Simulation summary

Q: What does HSE06 give for LuBiO3 (R3c)?
A: The computed E_gap is 4.42 eV.

Task: estimate the HSE06 result for Sn2Te5 (010) (C2/m) (slab thickness = 10.7 Å).
Answer: computed E_gap 0.86 eV

Task: estimate the PBEsol result for SrZn2As2 (101) (I4/mmm) (slab thickness = 11.5 Å).
Answer: computed E_gap 0.61 eV

Q: What does N12 give for Cu3Ag3Al2 (Pmm2)?
A: The computed E_gap is 0.00 eV.

Task: estimate the HSE06 result for Zr2PtPdAlGa (Amm2).
Answer: computed E_gap 0.00 eV

Task: estimate the HSE06 result for SiGeO4 (C2221).
Answer: computed E_gap 6.50 eV

Q: What does r2SCAN+D3(BJ)-ATM give for the (11-20) surface of Sc6BiO12 (R-3) (9.4 Å film)?
A: The computed E_gap is 0.00 eV.

Task: estimate the N12-SX result for ScInAl (11-20) (P-6m2) (slab thickness = 9.3 Å).
Answer: computed E_gap 0.00 eV

Task: estimate the optB88-vdW result for Sr2MnO3F (100) (P4/nmm) (slab thickness = 7.6 Å) (remark: not the ground state).
Answer: computed E_gap 0.22 eV

Q: What does HISS give for Cs2Ge3Te5 (C2/m)?
A: The computed E_gap is 0.30 eV.

Task: estimate the HSE03 result for YTi6Sn4 (10-11) (R-3m) (slab thickness = 14.5 Å).
Answer: computed E_gap 0.00 eV

Task: estimate the r²SCAN result for Ga2AlNAs2 (010) (Cm) (slab thickness = 3.7 Å).
Answer: computed E_gap 2.43 eV

Task: estimate the HISS result for PtNi3 (10-10) (R-3m) (slab thickness = 5.3 Å).
Answer: computed E_gap 0.00 eV

Task: estimate the HSE06 result for Zr3Co2Ga4 (010) (C2/m) (slab thickness = 8.1 Å).
Answer: computed E_gap 0.00 eV

Q: What does HSE06 give for RuIrPd (P3m1)?
A: The computed E_gap is 0.00 eV.

Task: estimate the HSE06 result for Pb2CdSeTe2 (110) (C2/m) (slab thickness = 8.3 Å).
Answer: computed E_gap 1.77 eV

Task: estimate the r²SCAN result for a sheet of Pb4S2TeSe.
Answer: computed E_gap 1.60 eV

Task: estimate the HSE06 result for a (10-10) thin film of La2PdAl6 (~10 Å thick, indexed on the ordered crystal's axes).
Answer: computed E_gap 0.00 eV

Task: estimate the r²SCAN result for MgGa5O8 (F-43m).
Answer: computed E_gap 0.00 eV

Q: What does TPSSh give for weberite Ca2Sb2O7?
A: The computed E_gap is 3.17 eV.
As measured, Ca2Sb2O7 (Imma) has a band gap of 4.02 eV.

Q: What does HSE06 give for CsTiO6I (P312)?
A: The computed E_gap is 3.79 eV.

Task: estimate the HSE06 result for MgZrRh (010) (Pnma) (slab thickness = 9.4 Å).
Answer: computed E_gap 0.00 eV

Q: What does r2SCAN+rVV10 give for corundum-type Ga2O3 (11-20) (slab thickness = 5.0 Å)?
A: The computed E_gap is 2.15 eV.
In the lab, bulk Ga2O3 (α, corundum, R-3c) shows a band gap of 5.1 eV.

Task: estimate the vdW-DF2 result for Sc4IrCuAuIn (P2/m).
Answer: computed E_gap 0.00 eV